First-principles data

BaMgAg2In (I-4m2) by r2SCAN => Ba 5d partial density of states at the Fermi level per eV per Ba atom 0.75, Ag 4d partial density of states at the Fermi level per eV per Ag atom 0.052, In 5s partial density of states at the Fermi level per eV per In atom 0.061, In 5p partial density of states at the Fermi level per eV per In atom 1.02
CaPt₃Si (I4mm) by r2SCAN => Ca 3d partial density of states at the Fermi level per eV per Ca atom 0.14, Pt 5d partial density of states at the Fermi level per eV per Pt atom 0.12, Si 3p partial density of states at the Fermi level per eV per Si atom 0.28
AgCu₈Se₆ (R-3) by r2SCAN => Ag 4d partial density of states at the Fermi level per eV per Ag atom 0.36, Cu 3d partial density of states at the Fermi level per eV per Cu atom 0.42, Se 4p partial density of states at the Fermi level per eV per Se atom 0.91
Ca₂MgAuN (P4/mmm) by r2SCAN => Ca 3d partial density of states at the Fermi level per eV per Ca atom 0.46, Au 5d partial density of states at the Fermi level per eV per Au atom 0.026, N 2p partial density of states at the Fermi level per eV per N atom 0.19